According to DFT-r2SCAN, a Ga atom (bonded to 5 O; 2.49 Å from the defect) at interstitial H (charge -1; as a hydroxyl; nearest metals Ga at 2.5 Å, Zn at 2.7 Å, In at 2.7 Å, Ga at 3.0 Å and In at 3.0 Å) in In-Ga-Zn oxide (amorphous, 1:4:1 metal atomic ratio) (remark: such values missed their lab check; a learned potential made the glass; it may ionize in a larger cell; metals trap two of the electrons, and in HSE06 such forms are almost never as stable as charge +1; includes a lasting rearrangement of the glass) has a ⁷¹Ga quadrupolar coupling constant C_Q of 14.9 MHz and a η (EFG) of 0.83.

At the HSE06 on r2SCAN geometries level, a Ga atom (bonded to 5 O; 2.62 Å from the defect) at interstitial H (charge +1; as a hydroxyl; nearest metals Ga at 2.5 Å, In at 2.6 Å, Ga at 2.6 Å, Ga at 2.7 Å and In at 2.8 Å) in amorphous In-Ga-O with In:Ga = 1:5 (remark: such values missed their lab check; a learned potential made the glass; the sign means little, as η is near 1) shows a ⁷¹Ga quadrupolar coupling constant C_Q of 17.1 MHz.

According to HSE06 on r2SCAN geometries, a Ga atom (bonded to 4 O; 3.34 Å from the defect) at interstitial H (charge +1; as a hydroxyl; nearest metals Zn at 2.3 Å, Zn at 2.3 Å, Ga at 2.4 Å, Zn at 2.5 Å and Ga at 3.0 Å) in amorphous Ga-Zn-O with Ga:Zn = 1:1 (remark: such values missed their lab check; a learned potential made the glass; the sign means little, as η is near 1) has a ⁷¹Ga quadrupolar coupling constant C_Q of 20.9 MHz.

At the DFT-r2SCAN level, a Ga atom (bonded to 4 O at 1.84 to 1.89 Å) in amorphous In-Ga-Zn oxide (In:Ga:Zn = 2:1:3) (defect-free, quenched sample 4) (remark: such values missed their lab check; a learned potential made the glass) shows a ⁷¹Ga quadrupolar coupling constant C_Q of -16.7 MHz and a η (EFG) of 0.44.

At the HSE06 on r2SCAN geometries level, a Ga atom (bonded to 4 O; 2.46 Å from the defect) at interstitial H (charge +1; as a hydroxyl; nearest metals Ga at 2.5 Å, In at 2.7 Å, In at 3.0 Å, Zn at 3.0 Å and Ga at 3.1 Å) in In-Ga-Zn oxide (amorphous, 1:2:1 metal atomic ratio) (remark: such values missed their lab check; a learned potential made the glass) shows a ⁷¹Ga quadrupolar coupling constant C_Q of 11.2 MHz.

According to HSE06 on r2SCAN geometries, a Ga atom (bonded to 5 O; 2.62 Å from the defect) at interstitial H (charge -1; as H on metal; nearest metals Zn at 1.6 Å, Ga at 2.6 Å, Zn at 2.7 Å, Zn at 3.0 Å and Ga at 3.0 Å) in amorphous Ga-Zn-O with Ga:Zn = 1:5 (remark: such values missed their lab check; a learned potential made the glass; usually not the lowest form at this charge; includes a lasting rearrangement of the glass) has a ⁷¹Ga quadrupolar coupling constant C_Q of -13.6 MHz.

According to DFT-r2SCAN, a Ga atom (neighbours O at 1.86, 1.93, 1.95 and 2.04 Å; H at 1.64 Å; nearest metal Ga at 3.09 Å; 1.64 Å from the defect) at an O vacancy holding one H (charge -1; as H on metal; the missing O was bonded to 3 Ga; nearest metals Ga at 2.0 Å, Ga at 2.0 Å, Ga at 2.6 Å, Ga at 2.7 Å and Ga at 3.0 Å) in non-crystalline Ga2O3 (remark: such values missed their lab check; a learned potential made the glass; metals trap two of the electrons) has a ⁷¹Ga quadrupolar coupling constant C_Q of -19.6 MHz and a η (EFG) of 0.69.

According to HSE06 on r2SCAN geometries, a Ga atom (bonded to 5 O; 3.42 Å from the defect) at an O vacancy holding two H (charge 0; as two H on metals; the missing O was bonded to 3 Ga; nearest metals Ga at 1.9 Å, Ga at 2.3 Å, Ga at 2.7 Å, Ga at 3.0 Å and Ga at 3.3 Å) in amorphous In-Ga oxide (In:Ga = 1:2) (remark: such values missed their lab check; a learned potential made the glass; includes a lasting rearrangement of the glass) has a ⁷¹Ga quadrupolar coupling constant C_Q of 9.7 MHz.

At the DFT-r2SCAN level, a Ga atom (bonded to 4 O at 1.83 to 1.87 Å) (the highest in coupling of 3 such) in amorphous Ga-Zn-O with Ga:Zn = 5:1 (sample 4, generated by quenching, no defect introduced) (remark: such values missed their lab check; a learned potential made the glass) shows a ⁷¹Ga quadrupolar coupling constant C_Q of 14.7 MHz and a η (EFG) of 0.13.

According to LAK on r2SCAN geometries, a Ga atom (bonded to 4 O; 3.26 Å from the defect) at interstitial H (charge -1; as H on metal; nearest metals In at 1.8 Å, In at 2.2 Å, Zn at 2.4 Å, Ga at 3.1 Å and Ga at 3.3 Å) in non-crystalline InGaZnO4 (remark: such values missed their lab check; a learned potential made the glass; usually not the lowest form at this charge; includes a lasting rearrangement of the glass) has a ⁷¹Ga quadrupolar coupling constant C_Q of 16.6 MHz.

According to HSE06 on r2SCAN geometries, a Ga atom (bonded to 4 O; 3.54 Å from the defect) at an O vacancy (charge +2; the missing O was bonded to 1 In, 1 Ga and 2 Zn; nearest metals Ga at 2.0 Å, Zn at 2.1 Å, Zn at 2.5 Å, In at 2.7 Å and Ga at 3.5 Å) in amorphous In-Ga-Zn oxide (In:Ga:Zn = 1:3:2) (remark: such values missed their lab check; a learned potential made the glass; includes a lasting rearrangement of the glass) has a ⁷¹Ga quadrupolar coupling constant C_Q of -17.1 MHz.

According to HSE06 on r2SCAN geometries, a Ga atom (bonded to 4 O; 3.55 Å from the defect) at an O vacancy holding one H (charge +1; as H on metal; the missing O was bonded to 2 In and 2 Ga; nearest metals Ga at 1.9 Å, In at 2.3 Å, Ga at 2.5 Å, In at 2.8 Å and Ga at 3.6 Å) in amorphous In-Ga-Zn oxide (In:Ga:Zn = 2:3:1) (remark: such values missed their lab check; a learned potential made the glass) has a ⁷¹Ga quadrupolar coupling constant C_Q of -18.2 MHz.

At the DFT-r2SCAN level, a Ga atom (with a share of the trapped electrons; neighbours O at 1.88 and 1.90 Å; H at 1.79 Å; nearest metal Zn at 2.32 Å; 1.4 Å from the defect) at an O vacancy holding one H (charge -1; as H on metal; the missing O was bonded to 2 Ga and 1 Zn; nearest metals Ga at 1.4 Å, Zn at 1.8 Å, Ga at 2.2 Å, Ga at 3.1 Å and Ga at 3.2 Å) in amorphous Ga-Zn-O with Ga:Zn = 2:1 (remark: such values missed their lab check; a learned potential made the glass; metals trap two of the electrons) shows a ⁷¹Ga quadrupolar coupling constant C_Q of -34.9 MHz and a η (EFG) of 0.72.

At the HSE06 on r2SCAN geometries level, a Ga atom (bonded to 4 O; 3.85 Å from the defect) at an O vacancy (charge 0; the missing O was bonded to 2 Ga and 1 Zn; nearest metals Zn at 1.5 Å, Ga at 1.9 Å, Ga at 2.4 Å, Ga at 2.9 Å and Zn at 3.2 Å) in amorphous Ga-Zn-O with Ga:Zn = 1:2 (remark: such values missed their lab check; a learned potential made the glass; includes a lasting rearrangement of the glass) shows a ⁷¹Ga quadrupolar coupling constant C_Q of 24.0 MHz.

At the HSE06 on r2SCAN geometries level, a Ga atom (bonded to 4 O and 1 H; to 4 O without the defect; 1.77 Å from the defect) at interstitial H (charge -1; as H on metal; nearest metals Zn at 1.6 Å, Ga at 1.8 Å, In at 2.8 Å, In at 3.1 Å and In at 3.3 Å) in amorphous In-Ga-Zn oxide (In:Ga:Zn = 2:1:2) (remark: such values missed their lab check; a learned potential made the glass; usually not the lowest form at this charge) shows a ⁷¹Ga quadrupolar coupling constant C_Q of 14.1 MHz.

At the DFT-r2SCAN level, a Ga atom (bonded to 4 O at 1.82 to 1.87 Å) in amorphous In-Ga oxide (In:Ga = 3:1) (defect-free, quenched sample 6) (remark: such values missed their lab check; a learned potential made the glass) shows a ⁷¹Ga quadrupolar coupling constant C_Q of -6.0 MHz and a η (EFG) of 0.75.

According to HSE06 on r2SCAN geometries, a Ga atom (bonded to 4 O at 1.84 to 1.87 Å) in In-Ga-Zn oxide (amorphous, 3:2:1 metal atomic ratio) (sample 5, generated by quenching, no defect introduced) (remark: such values missed their lab check; a learned potential made the glass) has a ⁷¹Ga quadrupolar coupling constant C_Q of -15.9 MHz.

According to HSE06 on r2SCAN geometries, a Ga atom (bonded to 5 O at 1.86 to 2.01 Å) in amorphous In-Ga oxide (In:Ga = 2:1) (defect-free, quenched sample 8) (remark: such values missed their lab check; a learned potential made the glass) has a ⁷¹Ga quadrupolar coupling constant C_Q of -10.0 MHz.

At the HSE06 on r2SCAN geometries level, a Ga atom (bonded to 4 O; 3.90 Å from the defect) at an O vacancy (charge +2; the missing O was bonded to 2 In and 1 Zn; nearest metals In at 2.4 Å, Zn at 2.5 Å, In at 2.6 Å, In at 3.3 Å and In at 3.6 Å) in In-Ga-Zn oxide (amorphous, 10:1:1 metal atomic ratio) (remark: such values missed their lab check; a learned potential made the glass; the structure isn't a minimum in HSE06; includes a lasting rearrangement of the glass) shows a ⁷¹Ga quadrupolar coupling constant C_Q of 20.8 MHz.